First-principles data

monoclinic GaAsO₄ (010) surface (space group P2₁/c, monoclinic) by band alignment in G0W0 (on r2SCAN's bands) => ionization energy (G0W0) 9.97 eV, depth of the G0W0 conduction band minimum below the vacuum level at the most stable surface 4.34 eV